Calculated properties

GGA-PBE predicts that the (100) surface of rutile VO2 (P42/mnm) (4.5 Å film) has a density of states within about 0.2 eV of the Fermi level of 0.369 states/eV per atom, a spin polarisation near the Fermi level of 99.88 % and a largest spin moment on one atom of 1.163 μB.